Calculated properties

amorphous Ga2O3, one H2O molecule by rev-vdW-DF2 on r2SCAN+rVV10 geometries (remark: not checked against measurements; a learned potential made the glass; for the intact gas, which may also react with the glass; in some cells a lower site may be missing) -> incorporation energy at the lowest-energy site (relative to the isolated gas species, negative if bound, median of 5 supercells) -0.65 eV
amorphous Al2O3, one N2 molecule by PBE0-D3(BJ) on r2SCAN+rVV10 geometries (remark: not checked against measurements; a learned potential made the glass; for the intact gas, which may also react with the glass) -> incorporation energy at the lowest-energy site (relative to the isolated gas species, negative if bound, median of 5 supercells) 0.81 eV
phosphorus-doped oxide (PSG) with 1 P per 8 Si (Si32P4O74 cell), one NH3 molecule by r2SCAN on r2SCAN+rVV10 geometries (remark: not checked against measurements; the glass is a bond-switching model) -> incorporation energy at the lowest-energy site (relative to the isolated gas species, negative if bound, median of 5 supercells) -0.51 eV
densified a-SiO2, one CH4 molecule by r2SCAN on r2SCAN+rVV10 geometries (remark: not checked against measurements; the glass is a bond-switching model) -> incorporation energy at the lowest-energy site (relative to the isolated gas species, negative if bound, median of 5 supercells) 0.36 eV
amorphous SiN:H containing 20 at.% hydrogen (modeled as Si44N62H26), one Xe atom by PBE0-D3(BJ) on r2SCAN+rVV10 geometries (remark: not checked against measurements; the glass is a bond-switching model; in some cells counted from a lower form of the glass) -> incorporation energy at the lowest-energy site (relative to the isolated gas species, negative if bound, median of 5 supercells) 0.57 eV
hydrogenated amorphous carbon (a-C:H) with 36% H (modelled as C96H54), one CO2 molecule by r2SCAN on r2SCAN+rVV10 geometries (remark: not checked against measurements; the glass is a bond-switching model; for the intact gas, which may also react with the glass) -> incorporation energy at the lowest-energy site (relative to the isolated gas species, negative if bound, median of 5 supercells) -0.10 eV
amorphous porous organosilicate (SiCOH) with a 2:3 molar ratio of methyl groups to silicon (Si27C18O45H54 structural model), one H2 molecule by PBE0-D3(BJ) on r2SCAN+rVV10 geometries (remark: not checked against measurements; the glass is a bond-switching model) -> incorporation energy at the lowest-energy site (relative to the isolated gas species, negative if bound, median of 5 supercells) -0.12 eV
low-k organosilicate glass (SiCOH) with a 1:1 CH3:Si ratio (Si22C22O33H66 supercell), one N2 molecule by PBE0-D3(BJ) on r2SCAN+rVV10 geometries (remark: not checked against measurements; the glass is a bond-switching model) -> incorporation energy at the lowest-energy site (relative to the isolated gas species, negative if bound, median of 5 supercells) -0.19 eV